Computed values

[r²SCAN+rVV10] clean C54-TiSi2(001) with adsorbed N2O, associative (non-dissociative) adsorption at 0.64 nm⁻² (remark: the thin slab distorts; the surface is metastable, as it has a lower form; at best metastable, as a reacted form is lower in r2SCAN+rVV10): net charge of the adsorbed species by Bader partitioning = -2.56 e, ΔWF on adsorption = 0.30 eV
[PBE0-D3(BJ)//ωB97X-D3(BJ)] the gas-phase dissociative ionization e⁻ + VO(OiPr)3 → VO(OiPr)2 + OiPr⁺ (rearranged) + 2 e⁻ (remark: not checked against measurements): 0 K thermochemical limit for the reaction = 9.23 eV
[r²SCAN] breithauptite (NiSb) (space group P63/mmc), r2SCAN structure: ballistic conductance per unit area across the (0001) plane = 0.787 ×10¹⁵ S/m², ballistic conductance per unit area across the (10-10) plane = 0.757 ×10¹⁵ S/m², ballistic conductance per unit area across the (11-20) plane = 0.760 ×10¹⁵ S/m², ballistic conductance per unit area across the (10-11) plane = 0.736 ×10¹⁵ S/m²
[r²SCAN] t-ZrO2:Mg (P42/nmc) with 3.12% Mg on the cation sublattice and 1.56% charge-compensating V_O on the O sublattice, 0 GPa, Zr31MgO63 quasirandom supercell, single configuration (remark: the same calculation in r2SCAN+rVV10 missed its lab check): E − E_Pca2_1 = 20.7 meV per formula unit
[optB88-vdW//rev-vdW-DF2] adlayer of dmpd on Ru(10-11), 0.93 nm² cell, dmpd: 2,4-dimethylpentadienyl (remark: not checked against measurements; a forced packing, past saturation): mean reaction energy per adsorbate for forming the adlayer from CH4(g) and H2(g), at 3.2 nm⁻² = 5.37 eV
[r²SCAN with HSE06 band edges] zinc-blende boron phosphide (space group #216), titanium in an interstitial position (Ti_i) (remark: a lower state may be missing): max. stable charge state q = 2 e, lowest stable defect charge state = -1 e
[r²SCAN with a full core hole] amorphous Ga2O3, O atom (neighbours Ga at 1.90 Å (which has 4 O), Ga at 2.00 Å (4 O), Ga at 2.12 Å (4 O), Ga at 2.14 Å (5 O); 2.28 Å from the defect) at an O vacancy (charge 0; the missing O was bonded to 3 Ga; nearest metals Ga at 1.5 Å, Ga at 1.7 Å, Ga at 2.0 Å, Ga at 2.8 Å and Ga at 3.1 Å), 1 eV broadening, energy scale calibrated to ZnO's measured peak (remark: not checked against measurements; a learned potential made the glass): oxygen K-edge photoabsorption cross section at peak 1 of 2 = 1.40 Mb, O K-edge XANES peak height (absolute cross section, 2nd of 2 peaks) = 0.77 Mb
[PBE0-D3(BJ)//ωB97X-D3(BJ)] gaseous InMe3(NMe3), name: trimethyl(trimethylamine)indium (remark: not checked against measurements): vertical IP = 8.13 eV, IP_ad = 7.22 eV
[PBEsol on r²SCAN geometries] InAs (indium arsenide) (space group #216), Cd solute atom at an In lattice site, coherent TB on (111),, rotation twin, q = -1 (remark: not checked against measurements): dopant segregation energy at the site closest to the fault plane, taken from the side of the polar fault with the lower dopant energy, negative values meaning segregation is favored = 0.003 eV, minimum segregation energy over sites near the planar fault, for the side of the polar fault on which the defect has the lower energy, negative if bound to the fault = 0.000 eV
[HSE06 (relaxed in HSE06)] a-InGaZnO (In:Ga:Zn = 5:1:6) with one O atom replaced by F, EF = E_CBM, chemical potentials from ½F2 and ½O2, O site with Zn–O bonds of 1.99 and 2.12 Å and In–O bonds of 2.05 and 2.31 Å before substitution (remark: a learned potential made the glass; not checked against measurements; one site in one model; includes a lasting rearrangement of the glass): formation energy of the defect in the -1 charge state = 1.00 eV
[harmonic transition-state theory on RPBE//rev-vdW-DF2] the reaction CH3CH* → CH2CH* + H* on Al-terminated Al3Ta(110): lg(k_fwd/s⁻¹) at 200 °C = 0.2, lg(k_fwd/s⁻¹) at 300 °C = 2.4, lg(k_fwd/s⁻¹) at 400 °C = 3.9, log10 of the reverse rate coefficient in s⁻¹ per surface site at 300 °C, for unit coverages of the reacting species = 8.0
[r²SCAN] P21/c monoclinic phase of Hf0.5Zr0.5O2 with Y dopants at 6.25% of cation sites and charge-neutralizing O vacancies at 1.56% of sites, Hf15Zr15Y2O63 SQS supercell, one configuration, matched to the polar phase's (111) plane at +3% biaxial strain, own lowest-energy orientation (remark: not checked against measurements): mean static dielectric constant at fixed strain = 19.9, static εzz at fixed strain, z along the film normal, the long axis at about 55° and the twofold axis at about 55° to z, and z within the obtuse angle = 19.8, direction-averaged optical permittivity = 4.72, lowest eigenvalue of the clamped static dielectric tensor = 16.5, median principal value of the static relative permittivity tensor, constant strain = 20.6, ε_max^S (static, largest principal value) = 22.4
[r²SCAN-D4//ωB97X-D3(BJ)] the gas-phase dissociative ionization e⁻ + V(NEtMe)3 → V(NEtMe)2⁺ + NEtMe + 2 e⁻ (remark: not checked against measurements): 0 K thermochemical limit for the reaction = 8.58 eV
[r²SCAN] a-GaZnO (Ga:Zn = 1:1), Ga atom (bonded to 4 O; 3.02 Å from the defect) at interstitial H (charge -1; as a hydroxyl; nearest metals Ga at 2.5 Å, Ga at 2.5 Å, Zn at 2.5 Å, Zn at 2.6 Å and Zn at 2.8 Å) (remark: not checked against measurements; a learned potential made the glass; metals trap two of the electrons, and in HSE06 such forms are almost never as stable as charge +1; without the cell's charged background, about 0.2 eV higher per unit of positive charge; with the core hole its sign may differ): initial-state Ga 1s core-level binding energy shift relative to the Ga average in the defect-free film = 0.10 eV, defect-induced initial-state shift in the Ga 1s binding energy of the same atom = -0.09 eV
[r²SCAN] amorphous InGaZnO4 of low density (5.53 g/cm³), O atom (neighbours Zn at 1.95 Å (which has 4 O), Zn at 1.95 Å (5 O), In at 2.04 Å (5 O); 2.46 Å from the defect) at interstitial H (charge -1; as H on metal; nearest metals In at 1.7 Å, Zn at 2.7 Å, In at 2.7 Å, Zn at 3.9 Å and Ga at 3.9 Å) (remark: not checked against measurements; a learned potential made the glass; usually not the lowest form at this charge; includes a lasting rearrangement of the glass; without the cell's charged background, about 0.2 eV higher per unit of positive charge; with the core hole its sign may differ): initial-state O 1s core-level binding energy shift relative to the O average in the defect-free film = -0.86 eV, defect-induced initial-state shift in the O 1s binding energy of the same atom = -0.71 eV
[PBEsol ΔSCF on r²SCAN+rVV10 geometries] clean (-111)-oriented monoclinic ZrO2 surface, Cl atom (bonded to 2 Zr of the surface) of reacted SiH2Cl2 (split into ClH2Si (on O and Zr) and Cl (on Zr)), surface concentration Γ = 0.75 nm⁻² (remark: not checked against measurements; other products may be lower): Cl 2p3/2 binding energy shift relative to Cl bonded to Si in gas-phase SiH2Cl2 = -3.08 eV
[RPBE//rev-vdW-DF2] reaction Rh(EtCp)* → Rh(cyclo[C(CHCH3)CHCHCHCH])* + H* on Rh(111) precovered with 4.0 N per nm², surface cell area 1.01 nm² (remark: it binds differently on the clean surface): ΔΔE_TS (covered − clean, each vs. gas phase) = -0.05 eV
[rev-vdW-DF2//r²SCAN+rVV10] amorphous Si3N4 film surface with NH2 and NH site densities of 4.3 and 4.3 nm⁻², respectively, reaction [C5H7O2]* + HfCl4 → Cl* + [C5H7O2]HfCl3 at a full inhibitor layer of acetylacetone (enol) (bound by Hacac + NH2* → C5H7O2* + NH3; 3.4 per nm²), less one molecule per cell,, 1.16 nm² supercell (remark: not checked against measurements; its edge-sharing tetrahedra may be unusually reactive; one patch of a glass that a learned potential made; the separated products may be too high; the slab has a lower form): reaction energy from the separated reactants to the separated products = -0.31 eV
[r²SCAN] H_i in a-In-Ga-Zn-O (In:Ga:Zn = 2:1:3), charge state +1, H forms a hydroxyl on an O with one Zn (2.08 Å) and two In neighbours (2.20, 2.28 Å), nearest other O 1.98 Å from H (remark: a learned potential made the glass; this method's wavenumbers just missed their lab check): harmonic O-H stretching frequency = 3503 cm⁻¹, interatomic distance of the O–H bond = 0.979 Å, Bader charge of H = 0.62 e
[r²SCAN+rVV10] Cr single atom on free-standing 1L 1T-PtSe2 with one V_Pt, as-landed position, atom supplied from below (remark: this method missed its lab check; the atom pulls one of the sheet's from its place): out-of-plane position relative to the sheet center plane = 0.26 Å
[rev-vdW-DF2] the reaction BHCl* → BCl* + H* on Co(0001) (remark: this method missed its lab check): energy barrier for the surface reaction from the adsorbed initial state = 0.05 eV
[B3LYP-D4/C-PCM] TS1 for Ga–As cleavage by H3PO4 in the GaAs cluster model Ga(OH)2(H2O)-AsH2 in aqueous solution, 1 further explicit water, etchant at 1 mol/L, a path on which the metal first binds the new group; at this point: Ga-O forms: d(Ga–As) for the bond to the leaving group = 2.405 Å, imaginary-mode frequency νi (magnitude) = 53 cm⁻¹, length of the forming Ga–O bond = 2.914 Å, angle between the forming bond and the leaving-group bond = 79 degrees
[r²SCAN] C (carbon) (space group #227), diffusion of interstitial hafnium, path: the lowest for long-range travel, charge 0 (remark: a rival form or path lies close; this method missed its lab check): lowest eigenvalue of the saddle-point elastic dipole tensor relative to the orientation-averaged ground state (positive for lattice expansion) = -44.1 eV, second-largest eigenvalue of the migration dipole tensor P_sad − ⟨Pgs⟩, ground state averaged over its orientations, positive sign for dilation = 5.2 eV, largest principal value of the saddle-point elastic dipole tensor relative to the orientationally averaged ground-state dipole tensor (positive for lattice expansion) = 51.4 eV
[transition-state theory on HSE06-D3(BJ)//r²SCAN+rVV10] Si0.5Ge0.5(100)-(2×1) with one Cl per dimer atom, etch step (*Si)SiCl3 → *SiCl + SiCl2(g) (SiCl2 leaving; once the site has reacted with 2 Cl2), 1.22 nm² surface cell (remark: r2SCAN+rVV10 missed its lab check on barriers; includes the strain of a crowded layer; one random arrangement of the alloy; the products lie above the transition state): lg(k/s⁻¹) for passage over the barrier at 25 °C = -0.9, lg(k/s⁻¹) for passage over the barrier at 250 °C = 5.2, lg(k/s⁻¹) for passage over the barrier at 600 °C = 8.4
[LAK on r²SCAN geometries] amorphous In2O3, O atom (bonded to 4 In at 2.06 to 2.45 Å) (the lower in coupling of 2 such), defect-free, quenched sample 2 (remark: such values missed their lab check; a learned potential made the glass): ¹⁷O quadrupolar coupling constant C_Q = 1.25 MHz
[spin-polarized r²SCAN+rVV10 on geometries relaxed without spin] short-circuited VN(111)/HfO2(111)/VN(111) capacitor with a ferroelectric Pca2_1 film and N-terminated electrodes, 6 cation layers, rock-salt VN strained to match the film, abrupt interfaces, single domain, polarization referenced to cubic fluorite (remark: the same calculation in r2SCAN+rVV10 missed its lab check; the electrode is strained by up to 7.3%; an electrode reconstructed; sensitive to the k-mesh; sensitive to spin; includes any change in the interface's bonding): ferroelectric modulation of the electron barrier height (polarisation away from minus towards the electrode) = -0.13 eV
[HISS] an As dangling bond (backed by one As, one Ga and one In) near the interface of Al2O3 on As-terminated In0.5Ga0.5As(001), 0.9 Å into the In0.5Ga0.5As from interface 1, the upper As-terminated (001) face of In0.5Ga0.5As against Al2O3, Fermi level at the VBM of In0.5Ga0.5As, against H2 molecules (remark: one site in one model; not checked against measurements): defect formation energy from the H-passivated site, charge state +1 = 0.92 eV, defect formation energy from the H-passivated site, charge state -1 = 0.98 eV
[DD-r²SCAN] HfSiO4 (hafnium silicate) (space group #141), vacancy on the silicon sublattice (VSi), M_tot = 4 μ_B at q = +2, M_tot = 3 μ_B at q = +1, metastable state at q = +1 (remark: the same atoms are lower as another defect): trap level Et − Ev (2+/+) = 1.38 eV, trap depth Ec − Et (2+/+) = 7.20 eV
[r²SCAN on r²SCAN+rVV10 geometries] low-k organosilicate glass (SiCOH) with a 2:3 CH3:Si ratio (Si27C18O45H54 supercell), reaction Si-O + NH3 → Si-NH2 + H-O of one molecule with one Si-O bond, minimum encountered when sampling such bonds (remark: the same calculation in r2SCAN+rVV10 missed its lab check on reaction energies; the glass is a bond-switching model): reaction energy relative to the gas-phase molecule and the pristine glass (negative = exothermic) = 0.26 eV
[HSE06 ΔSCF on r²SCAN geometries] a-InZnO (In:Zn = 2:1), Zn atom (neighbours O at 1.93, 1.95, 1.97 and 1.98 Å; nearest metal In at 3.13 Å), quenched, defect-free, sample ID 2 (remark: not checked against measurements; a learned potential made the glass): ΔEB(Zn 2p) with respect to the pristine-film Zn average = -0.49 eV
[rev-vdW-DF2] Al adatom layer on Al/Rh-terminated RhAl(110), surface cell area 1.01 nm²: work function Φ at 13.8 nm⁻² = 4.31 eV, average Bader charge per adsorbate at a coverage of 13.8 nm⁻² = 0.35 e, work function Φ at 15.8 nm⁻² = 4.21 eV, average Bader charge per adsorbate at a coverage of 15.8 nm⁻² = 0.29 e
[RPBE on rescaled r²SCAN geometries] W (tungsten) (space group #229), P bound to a monovacancy, equilibrium vacancies, 1 bar PH3 + 1 bar H2, compound formation excluded (remark: not checked against measurements): log₁₀ solubility of P (P/host atomic ratio) at 100 °C = -17.1, log₁₀ solubility of P (P/host atomic ratio) at 400 °C = -8.7, log₁₀ solubility of P (P/host atomic ratio) at 800 °C = -4.6